Calculated properties

Formula & Symmetry & System & Method & Remark & Result & expt. \\
\hline
Ca2Cu3O5 & Cmmm & (100) surface, 7.7 Å film & HISS & - & N(E) within ~0.2 eV of E$_F$ 0.312 states/eV per atom & - \\
Au3Cu & Pm-3m & Re substituting for Cu, 1 in 8 & HISS & - & N(E) within ~0.4 eV of E$_F$ 0.321 states/eV per atom & - \\
ordered In$_{0.2}$Al$_{0.8}$P$_{0.8}$Sb$_{0.2}$ & R3m, #160 & V$_\text{P}$ (q = 0) (site 4 of 4), 40-atom cell & DFT-PBEsol & doubtful: the moment doesn't fit the electron count, so bands are partly filled on this k-mesh & total spin magnetic moment of the cell 0.555 μ_B; highest spin magnetic moment among all atomic sites 0.053 μ_B & - \\
ZnGeO3 & Pnma & Pt substituting for Ge, 1 in 8 & DFT (LDA) & doubtful: it includes the strain energy of another functional's geometry & substitution energy 3.34 eV & - \\
Cd$_2$SnO$_4$ & Pbam, #55 & Cu$_\text{Sn}$, 1 in 4 & DFT-HSE06 & - & theoretical max. energy gap near E$_F$ 1.423 eV; theoretical E$_{gap}$ (HOMO-LUMO) 1.423 eV; total spin magnetic moment of the cell 1 μ_B; highest spin magnetic moment among all atomic sites 0.498 μ_B & - \\
IrRh$_4$(110) surface & I4/m, #87 & 4.2 Å film & r²SCAN+D3(BJ)-ATM & - & N(E) within ~0.2 eV of E$_F$ 2.071 states/eV per atom & - \\
ordered Zr$_{0.5}$Ti$_{0.5}$NbMn$_4$ & P3m1, #156 & - & MACE-MPA-0 (machine-learned potential) & - & VRH shear modulus G 48.44 GPa; Young's modulus (Voigt–Reuss–Hill average) 133.0 GPa; maximum phonon frequency at Γ (simulation cell) 283.4 cm^-1; alloy formation enthalpy from the P-3m1 parent compounds ZrNbMn$_4$ and TiNbMn$_4$ 5.159 meV per atom; isotropic Poisson ratio (VRH) 0.373; longitudinal sound velocity v$_l$ (polycrystalline) 5.495 km s⁻¹ & - \\
ordered CdS$_{0.2}$Te$_{0.8}$ & Cm, #8 & Cu$_\text{i}$ (q = 0), 30-atom cell & DFT (LDA) & doubtful & total spin magnetic moment of the cell 0.001 μ_B; highest spin magnetic moment among all atomic sites 0.000 μ_B & - \\
Ni$_3$AuIn$_2$ & P-6m2, #187 & V$_\text{In}$ (q = 0) (9-fold site), 36-atom cell & r²SCAN+rVV10 & - & N(E) within ~0.4 eV of E$_F$ 0.823 states/eV per atom & - \\
PtAg$_2$Cu$_4$(11-20) surface & R3m, #160 & 4.1 Å film & DFT-PBEsol & - & electron work function 4.63 eV & - \\
PdInPb & Ima2, #46 & - & OFR2 & - & theoretical electronic band gap 0.00 eV & - \\
Au$_2$AgCuIn$_2$ & P-4m2, #115 & Au$_\text{Ag}$ (q = 0), 24-atom cell, from the pure elements & DFT-r2SCAN & - & E$_f$ -0.20 eV & - \\
NiCuZnAl & F-43m, #216 & - & DFT-r2SCAN & - & volume per atom 12.1 A^3/atom & - \\
Fr$_2$TaSCl$_5$ & I4mm, #107 & Se$_\text{Cl}$ (site 1 of 2), 1 in 20 & B3LYP & doubtful & theoretical max. energy gap near E$_F$ 1.699 eV & - \\
Ti$_2$NbRu$_3$ & - & (110)-oriented slab, about 9 Å thick ({110} on the underlying cubic axes), with Ir for the outermost Ru & DFT-PBEsol & - & electron work function 4.53 eV & - \\
fcc Ag(311) surface & - & 12.2 Å film & DFT-PBEsol & - & theoretical electronic band gap 0.00 eV & bulk Ag (Fm-3m): band gap 0 eV (a metal, no gap) \\